DFT results

According to DFT (PBEsol), CaSnMoO₆ in P312, No. 149 has a density of 4.874 g/cm3, an average distance from each atom to its closest neighbor of 1.994 angstrom, a unit-cell edge length a of 5.289 angstrom, a unit-cell edge length c of 4.932 angstrom and a mean distance between the tin site and the 6 closest atoms of 2.066 angstrom. At the DFT (PBEsol) level, RuCoAl₂ in I4mm, No. 107 shows a density of 7.228 g/cm3, an average distance from each atom to its closest neighbor of 2.493 angstrom, a unit-cell edge length a of 5.815 angstrom and a unit-cell edge length c of 11.63 angstrom. At the DFT (LDA) level, Pb₄Sn₃Se₇ in R3m, No. 160 shows a density of 7.706 g/cm3, an average distance from each atom to its closest neighbor of 2.979 angstrom, a unit-cell edge length a of 4.228 angstrom and a unit-cell edge length c of 72.55 angstrom. According to DFT (PBEsol), TaMoC₂ in P4/mmm, No. 123 has a density of 11.80 g/cm3, an average distance from each atom to its closest neighbor of 2.191 angstrom, a unit-cell edge length a of 3.098 angstrom, a unit-cell edge length c of 4.410 angstrom and a mean distance between the molybdenum site and the 6 closest atoms of 2.196 angstrom. According to DFT (PBEsol), HfZrO2 in P321 has a density of 10.13 g/cm3, an average distance from each atom to its closest neighbor of 2.159 angstrom, a unit-cell edge length a of 5.210 angstrom, a unit-cell edge length c of 6.310 angstrom and an average distance from the Zr site to its first coordination shell of 2.214 angstrom. At the DFT (PBEsol) level, Ba2VCrO6 in P4/mmm shows a density of 6.579 g/cm3, an average distance from each atom to its closest neighbor of 2.097 angstrom, a unit-cell edge length a of 3.918 angstrom, a unit-cell edge length c of 7.786 angstrom and a mean distance between the vanadium site and the 6 closest atoms of 1.939 angstrom. According to DFT (PBE), NbVO4 in P2/m (remark: not the ground state) has a density of 5.159 g/cm3, an average distance from each atom to its closest neighbor of 1.998 angstrom, a unit-cell edge length a of 4.726 angstrom, a b lattice parameter of 2.995 angstrom, a unit-cell edge length c of 4.727 angstrom and a conventional unit cell angle β of 90.97 degrees. At the DFT (PBE) level, K₄AgInH₈ in Cmmm, No. 65 shows a density of 2.216 g/cm3, an average distance from each atom to its closest neighbor of 2.105 angstrom, a unit-cell edge length a of 7.863 angstrom, a b lattice parameter of 8.105 angstrom, a unit-cell edge length c of 9.102 angstrom and a mean distance between the potassium site and the 8 closest atoms of 2.947 angstrom. At the DFT (PBEsol) level, AgNaF2 in R-3m shows a density of 5.277 g/cm3, an average distance from each atom to its closest neighbor of 2.328 angstrom, a unit-cell edge length a of 3.241 angstrom, a unit-cell edge length c of 17.52 angstrom and a mean distance between the fluorine site and the 6 closest atoms of 2.377 angstrom. According to DFT (PBE), MgCd₂Cu₃O₆ in P3m1, No. 156 has a density of 5.646 g/cm3, an average distance from each atom to its closest neighbor of 2.033 angstrom, a unit-cell edge length a of 3.520 angstrom, a unit-cell edge length c of 14.69 angstrom and a mean distance between the copper site and the 4 closest atoms of 2.045 angstrom. According to DFT (PBE), HfZrO4 in Cmmm has a density of 7.144 g/cm3, an average distance from each atom to its closest neighbor of 2.108 angstrom, a unit-cell edge length a of 6.903 angstrom, a b lattice parameter of 6.920 angstrom, a unit-cell edge length c of 3.248 angstrom and a shortest interatomic distance involving Zr of 2.108 angstrom. According to DFT (PBEsol), TiRu in P-6m2 has a density of 8.506 g/cm3, an average distance from each atom to its closest neighbor of 2.605 angstrom, a unit-cell edge length a of 2.900 angstrom and a mean distance between the ruthenium site and the 12 closest atoms of 2.753 angstrom. At the DFT (PBE) level, TaAl in R3̄m, No. 166 shows a density of 9.941 g/cm3, an average distance from each atom to its closest neighbor of 2.891 angstrom, a unit-cell edge length a of 2.923 angstrom, a unit-cell edge length c of 14.08 angstrom and a mean distance between the tantalum site and the 12 closest atoms of 2.907 angstrom. According to DFT (PBE), Na3AuI4 in R-3m has a density of 4.864 g/cm3, an average distance from each atom to its closest neighbor of 3.184 angstrom, a unit-cell edge length a of 4.553 angstrom, a unit-cell edge length c of 44.14 angstrom and a mean distance between the gold site and the 6 closest atoms of 3.084 angstrom. According to DFT (PBEsol), KLiO in I4/mmm, No. 139 has a density of 1.762 g/cm3, an average distance from each atom to its closest neighbor of 2.091 angstrom, a unit-cell edge length a of 9.388 angstrom, a unit-cell edge length c of 5.307 angstrom and a mean distance between the lithium site and the 2 closest atoms of 1.783 angstrom. At the DFT (PBE) level, RuNi in R-3m shows a density of 10.61 g/cm3, an average distance from each atom to its closest neighbor of 2.591 angstrom, a unit-cell edge length a of 2.619 angstrom, a unit-cell edge length c of 12.62 angstrom and a shortest interatomic distance involving Ru of 2.591 angstrom. According to DFT (PBEsol), L21 YbAu₂In has a density of 14.23 g/cm3. According to DFT (PBEsol), Sr₂ZrHfO₆ in P4/mmm, No. 123 has a density of 6.445 g/cm3, an average distance from each atom to its closest neighbor of 2.224 angstrom, a unit-cell edge length a of 4.115 angstrom, a unit-cell edge length c of 8.232 angstrom and a mean distance between the hafnium site and the 6 closest atoms of 2.054 angstrom. According to DFT (PBEsol), Cs₂HgS₂O₆ in R3̄m, No. 166 has a density of 5.328 g/cm3, an average distance from each atom to its closest neighbor of 1.909 angstrom, a unit-cell edge length a of 5.699 angstrom, a unit-cell edge length c of 20.82 angstrom and a mean distance between the mercury site and the 6 closest atoms of 2.413 angstrom. At the DFT (PBEsol) level, MnWC₂ in Amm2, No. 38 shows a density of 12.15 g/cm3, an average distance from each atom to its closest neighbor of 1.785 angstrom, a unit-cell edge length a of 2.619 angstrom, a b lattice parameter of 3.772 angstrom, a unit-cell edge length c of 7.272 angstrom and a mean distance between the tungsten site and the 15 closest atoms of 2.516 angstrom. At the DFT (PBE) level, HfGeO₄ (hafnium germanate) in I4̄m2, No. 119 shows a density of 6.943 g/cm3, an average distance from each atom to its closest neighbor of 1.943 angstrom, a unit-cell edge length a of 3.845 angstrom, a unit-cell edge length c of 10.20 angstrom and a mean distance between the germanium site and the 6 closest atoms of 1.942 angstrom. According to DFT (LDA), FeCo2Ni in P4/mmm has a density of 9.512 g/cm3, an average distance from each atom to its closest neighbor of 2.428 angstrom, a unit-cell edge length a of 3.440 angstrom, a unit-cell edge length c of 3.429 angstrom and a mean distance between the cobalt site and the 12 closest atoms of 2.430 angstrom. In experiments on HgTe (cubic, F-43m), the density is 8.09 g/cm³. According to PBE+D3(BJ), HgTe (mercury telluride) in P3₂21, No. 154 has a density of 9.035 g/cm3, an average distance from each atom to its closest neighbor of 2.756 angstrom, a unit-cell edge length a of 4.511 angstrom, a unit-cell edge length c of 10.27 angstrom and a mean distance between the tellurium site and the 2 closest atoms of 2.756 angstrom. According to DFT (PBEsol), Y₄InN₅ in R3̄m, No. 166 has a density of 6.442 g/cm3, an average distance from each atom to its closest neighbor of 2.401 angstrom, a unit-cell edge length a of 3.424 angstrom, a unit-cell edge length c of 41.16 angstrom and a mean distance between the yttrium site and the 6 closest atoms of 2.414 angstrom. According to DFT (PBE), AlCu₂InO₄ in P2/m, No. 10 has a density of 5.664 g/cm3, an average distance from each atom to its closest neighbor of 1.910 angstrom, a unit-cell edge length a of 5.475 angstrom, a b lattice parameter of 3.103 angstrom, a unit-cell edge length c of 6.043 angstrom and a conventional unit cell angle β of 108.1 degrees. According to DFT (r2SCAN), LaYO₃ (lanthanum yttrium oxide) in P3m1, No. 156 has a density of 6.119 g/cm3, an average distance from each atom to its closest neighbor of 2.346 angstrom, a unit-cell edge length a of 3.798 angstrom, a unit-cell edge length c of 17.97 angstrom and a mean distance between the yttrium site and the 4 closest atoms of 2.260 angstrom. According to DFT (PBE), TiGe₃O₈ in Pmmm, No. 47 has a density of 5.438 g/cm3, an average distance from each atom to its closest neighbor of 1.914 angstrom, a unit-cell edge length a of 2.913 angstrom, a b lattice parameter of 6.418 angstrom, a unit-cell edge length c of 6.432 angstrom and a mean distance between the titanium site and the 6 closest atoms of 1.955 angstrom. At the DFT (PBE) level, VWO₅ in Pmma, No. 51 shows a density of 6.585 g/cm3, an average distance from each atom to its closest neighbor of 1.893 angstrom, a unit-cell edge length a of 6.903 angstrom, a b lattice parameter of 3.745 angstrom, a unit-cell edge length c of 6.141 angstrom and a mean distance between the vanadium site and the 6 closest atoms of 1.927 angstrom. According to DFT (PBEsol), Li8VO6 in R-3 has a density of 2.783 g/cm3, an average distance from each atom to its closest neighbor of 1.911 angstrom, a unit-cell edge length a of 5.318 angstrom, a unit-cell edge length c of 14.79 angstrom and a mean distance between the vanadium site and the 6 closest atoms of 1.976 angstrom. According to DFT (PBEsol), PbSnC₂ in P3m1, No. 156 has a density of 8.520 g/cm3, an average distance from each atom to its closest neighbor of 2.209 angstrom, a unit-cell edge length a of 3.636 angstrom, a unit-cell edge length c of 11.92 angstrom and a mean distance between the tin site and the 4 closest atoms of 2.202 angstrom. According to PBE+D3(BJ), ZnNS3 in C2/m has a density of 3.485 g/cm3, an average distance from each atom to its closest neighbor of 1.867 angstrom, a unit-cell edge length a of 5.592 angstrom, a b lattice parameter of 9.665 angstrom, a unit-cell edge length c of 6.540 angstrom and a conventional unit cell angle β of 108.8 degrees. At the DFT (PBEsol) level, BaW₆O₁₈ in P6mm, No. 183 (+3% biaxial strain in the (0001) plane) shows a density of 6.610 g/cm3, an average distance from each atom to its closest neighbor of 1.964 angstrom, a shortest bond length from O to its first coordination sphere of 1.884 angstrom, a longest O–X distance (X = first-shell neighbor) of 1.975 angstrom and a (0001) out-of-plane strain of -0.314 %.